{"compound": "Mo(110)-(2×1) with 0.5 ML of O in threefold hollow sites", "system": "surface Mo atom (bonded to O and 10 Mo, and to N of the adsorbate; 0.9 Å below the adsorbate-free surface's top heavy atom; one of 2 alike) beside the adsorbed product of the step Ti(NMe2)4 → Ti(NMe2)3* + NMe2*, adsorbed at an areal density of 0.89/nm²", "method": "r2SCAN on r2SCAN+rVV10 geometries", "remark": "the product may have lower forms", "atoms-in-molecules (AIM) charge on Mo in the ground state [e]": 0.48, "Bader charge of Mo with the core hole (hole charge included) [e]": 0.04, "spread of the Mo 3d5/2 initial-state shifts across like atoms (highest minus lowest) [eV]": 0.08}